compound, system, theory, remark, (0/-2) charge transition level above the a-Si3N4 VBM [eV]
interstitial O near the interface of SiO2 on Si3N4, "3.0 Å into the amorphous SiO2 from interface 1, bonded to 2 Si at charge 0, bonded to 2 Si at charge -2", TASK, one site in one model; the defect moves or rebonds away from this site; not converged with the cell's size; the same calculation in HSE06 missed its lab check, 1.01